PBE0-D3(BJ)/SMD//B3LYP-D4 run on Si–Ge hydrolysis (cluster: SiH(GeH₃)(OH)-GeH₃, model for: SiGe, reagent and solvent: water), 3 additional explicit water molecules, pure water, direct pathway without an adduct (remark: this method missed its lab check; the change with temperature is unreliable; ωB97M-V's barriers for Ge and SiGe are far above those from measured etch rates) finished: log10 of the Eyring rate per bond in s⁻¹ (80 °C, in pure water) = -0.6, log10 of the Eyring rate per bond in s⁻¹ (160 °C, in pure water) = 0.3
ωB97M-V//r2SCAN+rVV10 run on MeCHO adsorbed on 4H-SiC(0001), with one OH on each top Si atom, non-dissociative adsorption, θ = 1.02 nm⁻² (remark: not checked against measurements; an idealized termination) finished: adsorption energy (negative if bound) = -0.37 eV
harmonic transition-state theory on r2SCAN+rVV10//rev-vdW-DF2 run on reaction cyclo[C(CH3)CH2CH2CHCH]* → MeCpH* + H* on Al/Sc-terminated Al3Sc(111), MeCpH: 1-methylcyclopentadiene (remark: the same calculation in rev-vdW-DF2 missed its lab check on barriers) finished: log10 of the forward rate constant in s⁻¹ (200 °C) = 6.4, log10 of the forward rate constant in s⁻¹ (300 °C) = 7.6, log10 of the forward rate constant in s⁻¹ (400 °C) = 8.5, log10 of the backward rate constant in s⁻¹ (300 °C, per site at unit coverages) = 5.3
LAK on r2SCAN geometries run on GaAs (F-43m) at a substitutional Ge doping level of 3.4×10²⁰ cm⁻³ (Ga-site dopant fraction x = 1.56%), neutral dopants in a periodic supercell, undoped r2SCAN lattice parameters, without SOC (remark: not checked against measurements) finished: shift of the valence band edge on doping (aligned at the host's cores) = -0.019 eV, spectral weight kept by the valence band edge = 100 %, share of the valence band edge on Ge = 0.2 %
DFT (PBEsol) run on Si(001)(2×1)-H, band of the Ge-B stretch of BH2 bonded to two Ge (mixed with the skeletal bend at GeH bonded to B, Ge and two Si; the higher in wavenumber of 2 such; one mode per cell) at the reacting site after the step BH3(g) + H* → BH2* + H2(g) (at a surface Ge atom next to Ge), cell area 2.4 nm² (remark: not checked against measurements; the product may have lower forms; rough, from few k-points) finished: infrared intensity (per cell, summed over both in-plane directions) = 25 km/mol
r2SCAN+rVV10 run on amorphous HfO₂ film surface with an areal OH density of 6.7/nm², reaction [C4H9O3P]H* + MoO2Cl2 → [C4H9O3P]MoO2Cl* + HCl at a full inhibitor layer of butylphosphonic acid (bound by BuPO3H2 + OH* → PC4H10O3* + H2O; 3.3 per nm²), 1.19 nm² supercell (remark: not checked against measurements; one patch of a glass that a learned potential made) finished: reaction energy (from the separated reactants to the adsorbed products) = -0.32 eV
RPBE ΔSCF on r2SCAN+rVV10 geometries run on gaseous phenol, C atom (bonded to H and 2 C; the 3rd highest in binding energy of 3 such), isolated molecule finished: core-level C 1s binding energy (from the vacuum level, calibrated to one measured line) = 289.94 eV, core-level C 1s binding-energy shift (relative to C bonded to 4 H in gaseous CH4) = -0.90 eV
HSE06 on r2SCAN geometries run on amorphous In-Zn oxide (In:Zn = 1:3), O atom (bonded to 4 Zn; 3.39 Å from the defect) at an O vacancy (charge +2; the missing O was bonded to 2 In and 2 Zn; nearest metals In at 2.1 Å, Zn at 2.6 Å, Zn at 2.6 Å, In at 2.7 Å and Zn at 3.2 Å) (remark: such values missed their lab check; a learned potential made the glass; includes a lasting rearrangement of the glass) finished: quadrupole coupling C_Q of ¹⁷O = 4.35 MHz
DFT (PBEsol) run on Σ43 (335)[1-10] symmetric tilt grain boundary in CsCl-type RuAl (remark: not checked against measurements; may depend on the cell's size) finished: grain boundary energy = 1.390 J/m²
DLPNO-CCSD(T)/CBS//B3LYP-D4 plus ωB97M-V/SMD solvation with no outer waters run on complexation equilibrium [Pd(H₂O)₄]²⁺ + C₆H₄N₃⁻ ⇌ [Pd(C₆H₄N₃)(H₂O)₃]⁺ + H₂O in water, ligand, in any protonation state: benzotriazole (remark: the same calculation in ωB97M-V/SMD missed its lab check; the method's mean absolute error on like measurements is 9.5 log units) finished: log10 of the binding constant at 25 °C = 22.4
ωB97X-D3(BJ) run on gaseous AlCpCl2, name: dichloro(cyclopentadienyl)aluminium finished: zero-point energy = 2.410 eV
r2SCAN+rVV10 with HSE06 band edges run on molybdenite (MoS₂) in P6₃/mmc, As at the Mo position, atoms exchanged with reservoirs of the pure elements (remark: not checked against measurements) finished: formation energy with Fermi level in mid gap = 5.37 eV, most stable charge with Fermi level in mid gap = -1 e
HSE06 (relaxed in HSE06) run on oxygen vacancy in amorphous In–Zn–O (In:Zn = 1:5), sample mean, E_F at the conduction-band edge, referenced to ½O₂ (remark: a learned potential made the glass; not checked against measurements) finished: formation energy at the most stable site (charge +2) = 1.85 eV, formation energy at the most stable site (charge 0) = 2.47 eV
DFT (PBEsol) run on wurtzite AlN with B on 25% of the cation sites, with the dopants filling adjacent basal planes in turn, stress-free, Al36B12N48 cell finished: static permittivity perpendicular to c (at fixed strain) = 8.57, static permittivity along c (at fixed strain) = 9.56
DFT (r2SCAN) run on amorphous In-Ga-Zn oxide (In:Ga:Zn = 1:3:6), Zn atom (bonded to 4 O; 2.47 Å from the defect) at interstitial H (charge -1; as a hydroxyl; nearest metals Zn at 2.5 Å, Zn at 2.5 Å, Zn at 2.6 Å, Zn at 2.8 Å and Zn at 3.0 Å) (remark: such values missed their lab check; a learned potential made the glass; it may ionize in a larger cell; metals trap two of the electrons, and in HSE06 such forms are almost never as stable as charge +1) finished: quadrupole coupling C_Q of ⁶⁷Zn = -20.1 MHz, field-gradient asymmetry η = 0.61
DFT (r2SCAN) run on α-Al₂O₃ in R3̄c, defect pair of C at the Al position and Si at the Al position, charge 0, C3 symmetry, atom: the defect's Si, with 6 O as neighbours finished: single-atom (Einstein) wavenumber (stiffest axis, with all other atoms held) = 536 cm-1, single-atom (Einstein) wavenumber (middle axis, with all other atoms held) = 535 cm-1, single-atom (Einstein) wavenumber (softest axis, with all other atoms held) = 473 cm-1
r2SCAN+rVV10 on rescaled rev-vdW-DF2 geometries run on subsurface H_i in Pt(111), least strongly bound atom of the H adlayer (14.8 nm⁻², 7 per cell), lowest-energy site at a depth of 2.15 to 4.3 Å, other adatoms remaining on the surface (remark: the same calculation in rev-vdW-DF2 missed its lab check on pure metals) finished: energy relative to H on the surface = 0.81 eV
RPBE//r2SCAN+rVV10 run on Al(111) slab, initially bare, with O surface coverage of 10.9 atoms per square nanometre, reaction 1/2 O2(g) → O(surface), 0.83 nm² surface cell (remark: r2SCAN+rVV10 missed its lab check) finished: mean reaction energy (from zero up to this coverage) = -4.18 eV, mean reaction energy (from 7.3 per nm² up to this coverage) = -4.32 eV
DD-PBE0 run on hydrogen interstitial defect in a-In-Zn-O, In/Zn = 1/2, simulation cell of 156 atoms, sample ID 7, Fermi level at the conduction band bottom, energies vs. ½H₂ (remark: a learned potential made the glass; the activation energy is too high, to judge by measurements; a lower path may be missing) finished: lowest formation energy plus long-range migration barrier (charge +1) = 0.36 eV
PBE0-D3(BJ) run on gas-phase reaction NFCl2 → NFCl + Cl (remark: not checked against measurements) finished: bond dissociation enthalpy at 298 K = 141.5 kJ/mol, reaction entropy at 298 K and 1 bar = 138 J/(mol K)
r2SCAN+rVV10 run on Ruddlesden-Popper Sr2TiO4 with 2 Zr for Ti in 4 formula units, lowest arrangement found, stress-free, space group P21/c (remark: not checked against measurements) finished: share of O in the valence band edge = 0.96, share of Ti in the conduction band edge = 0.72, share of Zr in the conduction band edge = 0.20, share of Sr in the conduction band edge = 0.05
DFT (PBEsol) run on wurtzite AlN with Mg on 12.5% of the cation sites and Sn on 12.5% of the cation sites, stress-free, one quasi-random Al36Mg6Sn6N48 cell finished: static permittivity perpendicular to c (at fixed strain) = 9.08, static permittivity along c (at fixed strain) = 10.93
PBE0-D3(BJ)/SMD//B3LYP-D4 run on Si–Si bond cleavage by aqueous HF₂⁻ at the (100)-like Si(OH)₂-Si edge site of the H-terminated Si10 cage cluster, 3 extra explicit H2O, [etchant] = 1 M, associative pathway (remark: this method missed its lab check; the change with temperature is unreliable) finished: log10 of the Eyring rate per bond in s⁻¹ (80 °C, 1 mol/L of etchant) = 3.1
r2SCAN+rVV10//rev-vdW-DF2 run on fragmentation of adsorbed CHCN into CH and CN adspecies on Si-terminated NiSi₂(111) (remark: not checked against measurements) finished: reaction energy (each species adsorbed separately) = 1.02 eV
r2SCAN-D4//ωB97X-D3(BJ) run on gas-phase ion-pair formation e⁻ + Ni(OH)(acac) → Ni(acac)⁺ + OH⁻ + e⁻, acac: acetylacetonato (remark: not checked against measurements) finished: thermochemical threshold energy at 0 K = 9.18 eV
HSE06-D3(BJ)//r2SCAN+rVV10 run on a-Si₃N₄ with an areal density of 4.3 per nm² for NH₂ and 4.3 per nm² for NH, reaction N-H* + Ru(EtCp)2 → N-Ru(EtCp)* + EtCpH (Ru(EtCp)2 = bis(ethylcyclopentadienyl)ruthenium) at a full inhibitor layer of butanal (bound by butanal → C4H8O*; 0.9 per nm²), 1.16 nm² supercell (remark: not checked against measurements; its edge-sharing tetrahedra may be unusually reactive; one patch of a glass that a learned potential made; the slab has a lower form) finished: transition-state energy (relative to the separated reactants) = 1.58 eV, activation barrier (from the adsorbed state) = 2.76 eV, shift of the transition-state energy by the inhibitor (inhibited less uninhibited surface, each at its best site) = -0.10 eV, reaction energy (from the separated reactants to the adsorbed products) = 0.75 eV, reaction energy (from the separated reactants to the separated products) = 1.77 eV
r2SCAN on r2SCAN+rVV10 geometries run on fluorinated rutile-type GeO₂(110) with 5.6 F/nm² in on-top sites and 5.6 F/nm² in bridge sites, surface O atom (bonded to 3 Ge; 1.8 Å below the surface's top heavy atom; one of 12 alike) finished: Bader charge of O (ground state) = -1.27 e, Bader charge of O (with the core hole, counting its charge) = -0.77 e
ωB97X-D3(BJ) run on gaseous HfF2(NMe2)2⁺, doublet, cation of: bis(dimethylamido)difluorohafnium finished: lowest Hirshfeld spin population on one dimethylamido ligand = 0.17, highest Hirshfeld spin population on one dimethylamido ligand = 0.86
RPBE ΔSCF on r2SCAN+rVV10 geometries run on TiN(111) with a mixed O/OH termination (O:OH = 2:1) filling all sites of the next N layer, O atom (bonded to C and Hf; accepting an H bond from O; one of 4 alike) of intact adsorbed Hf(OMe)4, surface concentration Γ = 1.08 nm⁻² (remark: its lab check passed, but had no case like this; an idealized termination; the hole is probably overscreened in this small cell) finished: core-level O 1s binding energy (from the Fermi level, calibrated to one measured line) = 532.68 eV
harmonic transition-state theory on RPBE//rev-vdW-DF2 run on conversion of adsorbed MoOCl₄ and adsorbed SiI₃ into adsorbed MoOCl₃ and adsorbed SiClI₃ on Si-terminated tetragonal MoSi₂(112) (remark: an adsorbate has partly split; the surface itself rearranges; a much lower path may exist) finished: log10 of the backward rate constant in s⁻¹ (300 °C, per site at unit coverages) = -8.0
ωB97M-V/SMD//B3LYP-D4 run on Hf(NH₂)₃-NHHf(NH₂)₃ dissolved in water, before the bond indicated by the dash is attacked finished: Hf-N Wiberg bond order (bond to the leaving group) = 0.91, intrinsic atomic orbital charge on the central Hf = 1.60 e, intrinsic atomic orbital charge on the leaving N = -1.07 e, HOMO energy = -8.891 eV, LUMO energy (may be a diffuse state) = 0.683 eV
HSE06 (partly with r2SCAN force constants) + T-matrix and Boltzmann transport run on zinc blende InP in F4̄3m, interstitial H atom, charge +1, defect conc. 1E20 cm-3, w/o free-carrier scattering (remark: the same calculation in r2SCAN missed its lab check on dopants that give free carriers; the defect's scattering is probably a little low; rough, as an atom is too loosely held to be harmonic) finished: lattice thermal conductivity at 300 K (free paths limited by boundaries to 20 nm) = 3.88 W/(m K), lattice thermal conductivity at 300 K (free paths limited by boundaries to 100 nm) = 8.21 W/(m K), lattice thermal conductivity at 300 K (free paths limited by boundaries to 1000 nm) = 14.5 W/(m K)